First-principles data

formula & space group & experimental value & method & result \\
\hline
EuSO$_4$Cl & P2$_1$/c, monoclinic & - & r2SCAN meta-GGA & Eu magnetic moment 6.06 μ_B; Cl magnetic moment -0.15 μ_B \\
PdCaAsO$_6$ & P312, trigonal & - & r2SCAN meta-GGA & Pd magnetic moment 0.20 μ_B; O magnetic moment 0.12 μ_B \\
PuCaCs$_2$Br$_6$ & Fm$\bar{3}$m, cubic & - & r2SCAN+U & Pu magnetic moment 5.56 μ_B \\
CuPd$_3$Fe & Cmcm, orthorhombic & - & r2SCAN meta-GGA & Fe magnetic moment 3.49 μ_B; Cu magnetic moment 0.05 μ_B \\
Cu2Sb-type FeMnAs & - & ordered moment 0.2 μB (for Fe, neutron diffraction) & r2SCAN meta-GGA & Fe magnetic moment 2.78 μ_B \\
TaPaCrO$_6$ & C2/c, monoclinic & - & r2SCAN+U & Cr magnetic moment 3.15 μ_B; Pa magnetic moment 0.03 μ_B \\
Mn$_2$Cu$_2$Eu$_3$Ba$_2$O$_{12}$ & I4/mmm, tetragonal & - & r2SCAN+U & Cu magnetic moment 0.12 μ_B; Mn magnetic moment -2.78 μ_B \\
NbFe2Pt & P4/mmm & - & r2SCAN meta-GGA & Nb magnetic moment -0.86 μ_B; Fe magnetic moment 2.22 μ_B; Pt magnetic moment -0.07 μ_B \\
GaMnSe$_3$ & Cmc2$_1$, orthorhombic & - & r2SCAN+rVV10 & Mn magnetic moment 3.93 μ_B \\
MnKTe$_2$ & I$\bar{4}$m2, tetragonal & - & r2SCAN+rVV10 & Mn magnetic moment 4.12 μ_B; Te magnetic moment -0.14 μ_B \\
C8H14N4NiO8 & C2/c & - & r2SCAN+rVV10 & Ni magnetic moment 1.67 μ_B \\
NbCaSr$_2$O$_6$ & C2/m, monoclinic & - & r2SCAN meta-GGA & Nb magnetic moment -0.03 μ_B \\